Simulation summary

Calculations on MoO2Cl2 adsorbed on a full inhibitor layer of aniline (bound by aniline → C6H6N* + H*; 1.7 per nm²) on bare amorphous HfO2 surface (1.19 nm² of surface per supercell) with HSE06-D3(BJ)//r²SCAN+rVV10 (remark: not checked against measurements; one patch of a glass that a learned potential made) yield a molecular ΔE_ads (negative for binding) of -1.83 eV.

Calculations on bis(ethylcyclopentadienyl)ruthenium adsorbed on a full inhibitor layer of (dimethylamino)dimethyl(3,3,3-trifluoropropyl)silane (bound by SiMe2(C2H4CF3)(NMe2) + H* → SiC5H10F3* + C2H7N; 2.1 per nm²), less one molecule per cell, on amorphous SiO2 surface with an OH density of 4.1 nm⁻² (1.45 nm² of surface per supercell) with r²SCAN+rVV10 (remark: not checked against measurements; one patch of a glass that a learned potential made; the slab has a lower form) yield a molecular ΔE_ads (negative for binding) of -1.16 eV.

Calculations on Mo(C6H6)2 adsorbed on TiN(111), with a full layer of O in the places of the next N, and H on one O in three (0.93 nm² cell) with r²SCAN+rVV10 (remark: not checked against measurements; a structure isn't fully relaxed) yield a molecular ΔE_ads (negative for binding) of -1.01 eV.

With r²SCAN+rVV10, we obtain for MoCl5 adsorbed on a full inhibitor layer of acetone (bound by acetone → C3H5O* + ½ H2; 4.7 per nm²), less one molecule per cell, on clean (110) facet of W (1.48 nm² of surface per supercell) (remark: not checked against measurements; the inhibitors move aside, over an unknown barrier) a molecular ΔE_ads (negative for binding) of -2.94 eV.

Calculations on H2 adsorbed on a full inhibitor layer of methanethiol (bound by MeSH → CH3S* + ½ H2; 6.3 per nm²) on clean (0001) facet of Ru (1.57 nm² of surface per supercell) with RPBE//r²SCAN+rVV10 (remark: r2SCAN+rVV10 missed its lab check on layers' densities and losses) yield a molecular ΔE_ads (negative for binding) of 0.14 eV.

Calculations on bis(ethylcyclopentadienyl)ruthenium adsorbed on a full inhibitor layer of octylphosphonic acid (bound by OctPO3H2 → PC8H18O3* + ½ H2; 5.4 per nm²) on clean (111) facet of Cu (1.48 nm² of surface per supercell) with r²SCAN+rVV10 (remark: not checked against measurements) yield a molecular ΔE_ads (negative for binding) of -0.49 eV.